First-principles data

At the r2SCAN on r2SCAN+rVV10 geometries level, 2H-WS2 (P63/mmc) with I on 2.08% of the S sites (7.7×10²⁰ cm⁻³) (bulk layered crystal, periodic array of neutral dopants, at the undoped r2SCAN+rVV10 lattice, no spin-orbit coupling) (remark: not checked against measurements; its carriers are neither clearly free nor bound) shows an energy of the conduction-band valley on the K→H line at 0.25 of its length relative to the CB minimum, undoped host of 0.168 eV and a change on doping in the energy of the conduction valley at 0.25 of the way from K to H relative to the band edge of 0.119 eV.
According to r2SCAN+rVV10, a restructured fluorinated β-phase Ga₂O₃(010) slab with bridging and terminal F, 2.2 O per square nanometre each swapped for 2 F (1.37 nm² slab cell) (remark: a rebuilt layer, which a real surface needn't reach) has a back bonds broken per computational cell of 22.
According to r2SCAN+rVV10, Zn_2 on Ru(0001) with 1 ML of H in fcc hollows (lowest-energy flat-lying configuration) has a shortest Zn-Zn bond length in the cluster of 2.40 Å, a distance to the nearest surface H atom of 2.03 Å, a Q_Bader of the cluster of 0.72 e, a sum of the Hirshfeld spin moments of the cluster atoms of 0.0 μ_B and a binding energy of the cluster to the surface, relative to the free cluster in the same frozen geometry (positive if bound) of 2.24 eV.
According to DFT-LDA, perovskite SrZrO3 with 1 Zn for Zr and 2 Nb for Zr in 8 formula units (lowest arrangement found, stress-free, space group P-1, pseudocubic axes a ≤ b ≤ c, single domain at 0 K and fixed strain) (remark: not checked against measurements) has an effective k value along b over ±1 MV/cm of 43.0, a P_ind along b at 1 MV/cm of 3.72 μC/cm² and a Wst (1 MV/cm, E ∥ b) of 1.84 J/cm³.
According to r2SCAN on HSE06 geometries, a defect pair of an interstitial hydrogen atom and substitutional phosphorus on the silicon site in zircon-type HfSiO₄ (charge -1, spin 1/2, about C1 symmetry, nucleus: O with 1 P at 1.70 Å and 2 Hf at 2.10 to 2.11 Å, 1.7 Å from the atom with the most spin) (remark: this charge is never the stable one; in a test radical the isotropic part was over 25% off the all-electron value) has an isotropic ¹⁷O HFCC of -34.3 MHz and an axial component of the ¹⁷O hyperfine tensor, (A∥ − A_iso)/2 of -10.5 MHz.
At the HSE06 hybrid DFT level, Ta on Zr's site in monoclinic ZrO2 in P21/c (charge 0, spin 1/2, about C1 symmetry, nucleus: Ta with 7 O at 2.01 to 2.23 Å, part of the defect and with the most spin) (remark: transition-metal guests' couplings missed their lab check; much of the isotropic part may be the PAW potential's error; the PAW potential made test molecules' isotropic parts too large; the orbital term is left out, and may be large; the isotropic part lacks core polarization; in a test radical the isotropic part was over 25% off the all-electron value) shows an A_iso(¹⁸¹Ta) of -445 MHz.
According to DFT (PBEsol), diffusion of the pair of substitutional S and a vacancy on Si sites along the Σ11 (113)[1-10] symmetric tilt grain boundary in fluorite CoSi2 (remark: not checked against measurements) has a segregation energy of the defect from the CoSi₂ lattice interior (negative = trapped at the boundary) of -1.62 eV.
At the RPBE//rev-vdW-DF2 level, the reaction Ni(tmeda)Cl₂* + AlH₃* → Ni(tmeda)Cl* + AlH₃Cl* on Al-terminated NiAl(100) (tmeda: tetramethylethylenediamine) shows an activation energy relative to the separately adsorbed reactants of 0.53 eV.
According to rev-vdW-DF2, the band of the bend of SH bonded to three Zn (the lower in wavenumber of 2 such; one mode per cell) at the reacting site after the step S-H* + HfCl4 → S-HfCl3* + HCl on zinc-blende ZnS(110), with one H2S for each top Zn, a third of them split into SH and H (1.2 nm² cell) (remark: not checked against measurements; the product may have lower forms; less sure, as it couples to atoms that were held) has an IIR per cell (E ⊥ surface) of 1.8 km/mol.
At the r2SCAN with semicore states level, an O atom (bonded to 2 In and 1 Ga at 1.81 to 2.28 Å) in amorphous ternary oxide containing indium and gallium in a mole ratio of 2 to 1 (non-defective cell, melt-quench realization 8) (remark: such values missed their lab check; a learned potential made the glass) shows a ¹⁷O quadrupole coupling constant (C_Q) of 5.02 MHz.
According to r2SCAN meta-GGA, a Zn atom (neighbours O at 1.95, 1.97, 2.00 and 2.01 Å; nearest metal Zn at 2.75 Å) in amorphous In-Ga-Zn oxide (In:Ga:Zn = 1:3:6) (defect-free, quenched sample 6) (remark: not checked against measurements; a learned potential made the glass) has a ΔEB(Zn 1s, initial state) with respect to the pristine-film Zn average of 0.13 eV.
According to BEEF-vdW on rev-vdW-DF2 geometries, an ordered monolayer of the thiol C12H23F3S (R-SH → RS* + H*, R = 12,12,12-trifluorododecyl, H* on a surface anion) on clean AlN(101̄0) surface (4.32 molecules/nm², 2 per cell) (remark: not checked against measurements) has a per-molecule reaction energy ΔEr (from the uncoated surface and gaseous reactant, ΔEr < 0 favorable) of -3.48 eV.
At the HSE06 hybrid DFT level, F on O's site next to Sc on Mg's site in MgO in Fm-3m (in its lowest form at each charge) (remark: the spin is unsure; the supercell may bias an open shell's anisotropy; not checked against measurements) shows a ΔE^f (q = 0, hydrostatic, ΔV/V0 = -1.5%) of 209 meV, a ΔE^f (q = 0, hydrostatic, ΔV/V0 = +1.5%) of -206 meV, a change in defect formation energy at -2% biaxial strain in the (001) plane, most favorable orientation, charge state 0 of 333 meV, a change in defect formation energy at +2% biaxial strain in the (001) plane, most favorable orientation, charge state 0 of -461 meV, a change in defect formation energy at -1% strain under uniaxial stress along [110] for charge state 0, most favorable orientation of 49 meV and a change in defect formation energy at +1% strain under uniaxial stress along [110] for charge state 0, most favorable orientation of -143 meV.
According to ωB97X-D3(BJ), the TaHBr₄···GeH₃Br product complex formed by gas-phase ligand exchange between TaBr₅ and GeH₄ (in the singlet electronic state) has a Ge–Br distance (bond formed in the reaction) of 2.34 Å and a Mayer bond order of the Ge–Br bond formed in the reaction of 0.87.
According to PBE0-D3(BJ)//ωB97X-D3(BJ), the gas-phase silylation MoCp2Cl2 + SiH4 → Mo(SiH3)CpCl2 + CpH (remark: not checked against measurements; part of the path wasn't followed, so the barrier may be higher) has a Δ‡H at 298 K (singlet PES, referenced to separated reactants) of 168.2 kJ mol⁻¹.
At the PBEsol on HSE06 geometries level, a defect pair of substitutional fluorine on the oxygen site and substitutional fluorine on the oxygen site in ZrHfO₄ in Pc, no. 7 (polar orthorhombic phase, Hf and Zr in alternate (001) planes, charge -1, spin 1/2, on the O site with 1 Hf and 2 Zr at a mean 2.11 Å and the O site with 1 Hf and 2 Zr at a mean 2.11 Å, about C1 symmetry, nucleus: Zr with 6 O at 2.09 to 2.55 Å and 1 F at 2.14 Å, 3.31 Å from the atom with the most spin) (remark: not checked against measurements; this charge is never the stable one) shows a ⁹¹Zr quadrupole coupling constant CQ of 34.6 MHz.